Computed values

formula & system & method & remark & quadrupole coupling C_Q of ¹⁷O [MHz] & field-gradient asymmetry η \\
\hline
amorphous InGaZnO4 with a low mass density of 5.24 g cm⁻³ & O atom (of a hydroxyl; neighbours Zn at 1.97 Å (which has 4 O), In at 2.16 Å (3 O), In at 2.55 Å (6 O); H at 0.968 Å; 0.97 Å from the defect) at interstitial H (charge -1; as a hydroxyl; nearest metals Zn at 2.4 Å, In at 2.6 Å, In at 3.0 Å, Ga at 3.2 Å and Ga at 3.2 Å) & r²SCAN & such values missed their lab check; a learned potential made the glass; metals trap two of the electrons, and in HSE06 such forms are almost never as stable as charge +1; includes a lasting rearrangement of the glass & -6.77 & 0.43 \\